Calculated properties

1. Al₆BP₇ (R3m, rhombohedral): RS-DDH calculated width of the largest electronic gap close to EF 1.853 eV, calculated electronic gap between occupied and empty levels 1.853 eV
2. MgScAlO₄ (Imma, orthorhombic): HSE06+SOC calculated width of the largest electronic gap close to EF 5.537 eV, calculated electronic gap between occupied and empty levels 5.537 eV